[vdW-DF2] atomic O adsorbed on Ru(0001), with a quarter layer of O in hcp hollows (2×2), coverage of 0.99 × 10¹⁴ cm⁻² (remark: a bond of the surface opens): d_min(O_ads-Ru_surf) = 2.02 angstrom